KHgBi in P6_3mc, no. 186, spin-restricted / HSE / calculated density: 6.59 g/cm^3
TcBr3 (technetium(III) bromide) in Fddd, no. 70 / r2SCAN+rVV10 / energy above the convex hull of competing phases: 28 meV atom⁻¹ / E_coh per atom: 3.28 eV atom⁻¹ / Fermi-level density of states: 0.06 per eV per atom
GdNiAs in P6_3/mmc, no. 194 / r²SCAN / magnetization M: 2.4 μ_B/atom
ScAlF6 in Fm-3m / PBE0 / calculated E_gap: 10.0 eV